Simulation summary

## Ge3Si5Ti3W [No. 3]
r2SCAN results
density of states within about 0.4 eV of the Fermi level: 0.303 states/eV per atom